Simulation summary

## Cr3SnN in P-4m2
r2SCAN meta-GGA results
principal component of the electric field gradient at the tin site: 4.47 ×10²¹ V/m²
Sn quadrupolar asymmetry parameter ηQ: 0.00
principal component of the electric field gradient at the nitrogen site: -0.92 ×10²¹ V/m²
N quadrupolar asymmetry parameter ηQ: 0.00
modulus of the nitrogen nuclear quadrupole coupling e²Qq/h: 0.455 MHz
N NQR frequency ν_NQR (highest line): 0.341 MHz

## Ni2Ir2Cu in P-1
r2SCAN meta-GGA results
mean Ni Bader volume: 10.1 Å3
mean Ir Bader volume: 15.3 Å3
mean Cu Bader volume: 10.4 Å3

## Ba2Pd2Ge in Fdd2
r2SCAN meta-GGA results
E_form: -0.7 eV/atom

## NaBaP3O9 in P212121
r²SCAN shifted to the HSE06 gap results
static refractive index n(0): 1.58
optical permittivity ε_opt: 2.49
index of refraction at 589 nm: 1.59
static electronic birefringence: 0.011
589 nm birefringence: 0.011
Abbe value: 80

## C14H17NO2S3 in P-1
r²SCAN+rVV10 results
E_form: -0.1 eV/atom

## Nb6VFe in I4/mmm
r2SCAN meta-GGA results
mean Bader charge on niobium atoms: 0.10 e
mean Bader charge on vanadium atoms: 0.22 e
mean Bader charge on iron atoms: -0.81 e

## nesquehonite (MgCO3·3H2O)
r²SCAN+rVV10 results
number of 1s electrons per hydrogen atom in filled states: 0.4
occupied H 1s band center relative to the valence band maximum: -6.71 eV
number of 2p electrons per carbon atom in filled states: 1.4
occupied C 2p band center relative to the valence band maximum: -5.44 eV
number of 2p electrons per oxygen atom in filled states: 5.0
occupied O 2p band center relative to the valence band maximum: -3.21 eV

## iron phosphate in P6422
r²SCAN+U results
me* (∥ ab): 12 m0

## LaMgIr in Pnma
r2SCAN meta-GGA results
number of 5d electrons per lanthanum atom in filled states: 2.4
occupied La 5d band centre relative to EF: -2.50 eV
number of 4f electrons per lanthanum atom in filled states: 0.2
occupied La 4f band centre relative to EF: -1.85 eV
number of 5d electrons per iridium atom in filled states: 8.3
occupied Ir 5d band centre relative to EF: -2.32 eV

## CmAsS in P21/m
r2SCAN meta-GGA results
energy of formation including the spin-orbit interaction: -1.682 eV/atom
Fermi-level DOS including spin-orbit effects: 0.003 per eV per atom

## Y4Si2C in C2/m
r2SCAN meta-GGA results
Y 4d PDOS at EF (states/eV/Y atom): 0.45
Si 3p PDOS at EF (states/eV/Si atom): 0.15
C 2p PDOS at EF (states/eV/C atom): 0.093

## Ti2TaCu in P4/mmm
r2SCAN meta-GGA results
wavelength of the dip in reflectivity: 480 nm
dip reflectance: 49 %